{"formula": "HgZnSe2", "sg": "Pna21", "xc": "HSE06+D3", "theoretical least direct gap [eV]": 1.13, "theoretical band gap with spin-orbit coupling [eV]": 1.01, "density [g/cm³]": 7.06, "energy above competing phases [meV/atom]": 9}
{"formula": "Lu6WO12", "sg": "P21/c", "xc": "HSE06 hybrid DFT", "theoretical least direct gap [eV]": 4.29}
{"formula": "Mg₂GeP₂Se", "sg": "I-4m2", "xc": "HSE06 hybrid DFT", "theoretical least direct gap [eV]": 1.38}
{"formula": "potassium copper gold sulfide K₂CuAuS₄", "sg": "Amm2", "xc": "HSE06 hybrid DFT", "theoretical least direct gap [eV]": 1.46}
{"formula": "Cu2HgGeTeS3", "sg": "Cm", "xc": "HSE06 hybrid DFT", "theoretical least direct gap [eV]": 0.88}
{"formula": "BeGeS₂Cl₂", "sg": "I4₁/a", "xc": "HSE06 hybrid DFT", "theoretical least direct gap [eV]": 4.12}
{"formula": "hafnium tin sulfide HfSnS₃", "sg": "Pnma", "xc": "HSE06+D3", "theoretical least direct gap [eV]": 1.42, "theoretical band gap with spin-orbit coupling [eV]": 1.41, "density [g/cm³]": 5.82, "energy above competing phases [meV/atom]": -6, "expt.": "density = 5.578 g/cm³ (orthorhombic, calculated from X-ray cell)"}
{"formula": "tristrontium tungstate", "sg": "R-3c", "xc": "r2SCAN meta-GGA", "theoretical least direct gap [eV]": 3.59}